DFT results

| compound | symmetry | system | theory | remark | result | measured |
|---|---|---|---|---|---|---|
| Na2MgGeTe4 | I-42m | - | GIPAW in r2SCAN-L, on the structure from r2SCAN | - | ²⁵Mg chemical shift 41.3 ppm | - |
| tetragonal Y₄Co₃Ga₁₆ | P4/mmm, tetragonal | - | a learned potential, on slabs that it relaxed and DFT didn't | - | weighted surface energy ⟨γ⟩ from the Wulff construction (slabs optimised with an ML potential, not with DFT) 1.50 J m⁻²; surface area share of the dominant form in the equilibrium morphology (slabs relaxed by ML potential, not DFT) 21 %; equilibrium crystal shape (ECS) flatness (slabs relaxed by ML potential, not DFT) 1.1; Wulff shape elongation (MLIP-relaxed slabs, no DFT relaxation) 1; Wulff particle sphericity Ψ (surface slabs relaxed by a machine-learning force field, not DFT) 0.97 | - |
| orthorhombic LiSnI₃ | Cmc2₁, orthorhombic | - | HSE06+D3 | - | volume 36.4 A^3/atom | - |
| In4AsP3 | Amm2 | - | r2SCAN+rVV10 | - | largest eigenvalue of κ_lat (r2SCAN, phonon BTE, T = 300 K) 36.38 W/mK | - |
| orthorhombic KPO₃ | Pnma, orthorhombic | - | HSE06 | - | calculated minimum vertical gap between the valence and conduction bands 6.69 eV; ρ 2.35 g cm⁻³; energy relative to the most stable decomposition products 12 meV atom⁻¹ | KPO3 (phase not stated): density = 2.393 g/cm³ |
| B2 AgF (210) | - | - | r²SCAN | - | surface energy 0.49 J m⁻² | - |
| calcite-type AlBO₃ | R3̄c, rhombohedral | - | r²SCAN | - | ε_elec from r2SCAN 3.04 | - |
| cubic Cu | Fm3̄m, cubic | - | r2SCAN, with independent particles | - | 248 nm k value of the film 1.86; 248 nm refractive index (RI) of the film 1.82 | - |
| La2(CN2)NCl | Cmmm | - | r²SCAN | - | ρ 4.77 g cm⁻³; energy relative to the most stable decomposition products -94 meV atom⁻¹; cohesive energy 6.05 eV atom⁻¹ | - |
| β-Al₂TiO₅ | - | temperature: 300 | Boltzmann equation in the hybrid HSE06 | - | orientationally averaged κph at T = 300 K from the BTE with HSE06 force constants 11.43 W/mK; lattice thermal conductivity along the least conductive direction at 300 K (BTE, HSE06) 10.35 W/mK; phonon ⟨Γ/ω⟩ at 300 K (HSE06, BTE) 2.79 %; coherence fraction κC/κL at 300 K (HSE06, BTE) 7.72 % | thermal conductivity = 2 W/(m K) (orthorhombic, ceramic, 293 K) |
| Na2UTeO7 | Imma | temperature: 900, bands: hse06, carriers: electrons, doping: 19 | AMSET without the carriers' screening of phonons (r2SCAN's bands fitted to HSE06's, with spin-orbit coupling) | - | electron mobility at 900 K (AMSET) 0.0 cm² V⁻¹ s⁻¹; AMSET-calculated n-type mobility at 900 K along the axis with the second-highest mobility 0.0 cm² V⁻¹ s⁻¹; POP share of the total electron scattering rate at 900 K (pure crystal) 96 %; polar optical phonon scattering rate of electrons in the pure crystal at 900 K 1844.1 per ps; electron drift mobility μ computed using AMSET at a carrier density of 10¹⁹ cm⁻³ and 900 K 0.0 cm² V⁻¹ s⁻¹; n-type electrical conductivity from AMSET at a carrier density of 10¹⁹ cm⁻³ and T = 900 K 1 S/cm | - |
| orthorhombic HfAs | Cmcm, orthorhombic | - | rev-vdW-DF2 | - | formation energy from the elements -0.97 eV atom⁻¹ | - |
| Nb5Rh | Cmmm | - | r²SCAN | - | second-largest principal plasma energy ħω_p as a fraction of the largest 0.93; solar-weighted absorptance of a planar surface 30 %; visible light transmittance of a film 10 nm thick 17 %; plasmonic figure of merit −ε′/ε″ at 633 nm 0.55; reflectance R at λ = 633 nm 71 %; reflectivity difference ΔR between polarisations at λ = 633 nm 7 points | - |
| tetragonal WGe₂ | I4/mmm, tetragonal | - | r²SCAN | - | volume 15.1 A^3/atom | - |
| orthorhombic FeB₂ (100) | Pnma, orthorhombic | non-spin-polarized | PBEsol | - | surface energy 3.17 J m⁻² | - |
| Sm2Si2O7 | P21/c | - | HSE06, without spin-orbit coupling | 4f levels left out | calculated photodiode band gap 6.50 eV | - |
| monoclinic Sr₄RhPt | C2/c, monoclinic | - | r²SCAN | - | compression modulus 31 GPa | - |
| orthorhombic LiSrSb | Pnma, orthorhombic | - | G₀W₀@r2SCAN | - | hole complexity factor (G0W0) 1.0; G0W0 hole effective mass along the lightest direction 0.20 mₑ; mh* (G0W0, heaviest direction) 0.60 mₑ; assured p-type complexity factor calculated with G0W0 1.0; assured m*_DOS,h (G₀W₀) 0.34 mₑ | - |
| tetragonal MgTaN₂ | I4₁/amd, tetragonal | - | r2SCAN, quasi-harmonic to first order | - | r²SCAN orientation-averaged coefficient of linear thermal expansion at 300 K 8.5 10⁻⁶/K; mean linear CTE (300–1000 K, r2SCAN) 10.03 10⁻⁶/K; r2SCAN Grüneisen parameter γ at 300 K 2.12; isochoric temperature derivative of pressure at 300 K from r2SCAN 6.38 MPa/K | - |
| rhombohedral Y₂Mn₅Co₁₂ | R3̄m, rhombohedral | - | r²SCAN | - | energy width of the hyperbolic regime 0.00 eV; CIE 1976 a,b chroma 1; L* 81; red–green coordinate a* 1; CIE 1976 colour parameter b* 1; lowest plasma energy ħω_p over all polarisations 2.82 eV | - |
| AsTeSe2 | P1 | - | r2SCAN, on the structure from HSEsol | - | optical relative permittivity at the r²SCAN level 6.88 | - |
| monoclinic Cu₂ZnSiSe₂S₂ | Pc, monoclinic | temperature: 600, bands: hse06, carriers: holes, doping: 19 | strained cells' levels (r2SCAN, without spin-orbit coupling) | - | hole deformation potential 1.5 eV | - |
| cubic MgS | F4̄3m, cubic | temperature: 300, mass of: S, mass: 79.0 | Boltzmann equation in r2SCAN+rVV10, with S's mass set to 79 | - | share of κ_lat due to interband phonon tunnelling at 300 K (r2SCAN, Boltzmann equation, mass substitution on one element) 0.38 %; four-phonon contribution to the total scattering rate of heat-carrying phonons at 300 K with one element's mass modified (BTE, r2SCAN) 14.8 %; phonon MFP at 50% κL accumulation at 300 K from the r2SCAN BTE with the atomic mass of one element modified 89.6 nm; κph,a (300 K, r2SCAN BTE, modified mass for one atomic species) 36.18 W/mK; κL along b at 300 K (r2SCAN, phonon BTE, modified mass for one element) 36.18 W/mK; κph ∥ c (300 K, phonon BTE, DFT-r2SCAN, modified mass for one element) 36.18 W/mK | - |
| marcasite-type RuAs₂ | - | - | HSE06 | - | calculated minimum vertical gap between the valence and conduction bands 1.59 eV; calculated Eg (with SOC) 0.98 eV; ρ 8.41 g cm⁻³; energy relative to the most stable decomposition products -156 meV atom⁻¹ | optical gap = 0.8 eV (300 K, direct, approximate), density = 8.364 g/cm³ (loellingite, 298 K) |
| orthorhombic Ti₄GeN₂ | Cmcm, orthorhombic | - | r²SCAN | - | ρ 5.63 g cm⁻³; energy relative to the most stable decomposition products 46 meV atom⁻¹; cohesive energy 6.01 eV atom⁻¹; total DOS at the Fermi energy 0.46 per eV per atom | - |
| tetragonal AgCd₂AlS₄ | I4̄2m, tetragonal | - | phonons at Γ and the response to a field (r2SCAN+rVV10) | - | εs (AMSET input) 8.4; effective polar phonon energy 35 meV | - |
| cubic In₄SbS₈ | F4̄3m, cubic | - | r²SCAN | - | volume 24.5 A^3/atom | - |
| tetragonal CuAlTe₂ | I4̄2d, tetragonal | - | at 0 K, r2SCAN+rVV10 | - | largest clamped electro-optic coefficient 2.52 pm/V; largest n³r at constant strain 63.3 pm/V; n³r^S/ε in the optimum orientation (ε ∥ applied field) 6.29 pm/V | - |
| SrSn(PO4)2 | C2/c | - | an optimally tuned hybrid (PBE-based, with a spin-orbit correction) | - | calculated difference between the minimum direct gap and the fundamental gap with the optimally tuned hybrid functional 0.23 eV | - |
| fluoborite (Mg₃(BO₃)F₃) | - | - | GLLB-SC | - | calculated ΔEg (smallest vertical gap minus band gap, GLLB-SC) 0.02 eV | - |
| tetragonal AgInGeSe₄ | I4̄, tetragonal | - | perturbation theory (r2SCAN) | - | high-frequency dielectric constant used as input to AMSET 7.9 | - |
| wurtzite MgTe | - | - | r2SCAN+rVV10 | - | compression modulus 38 GPa | - |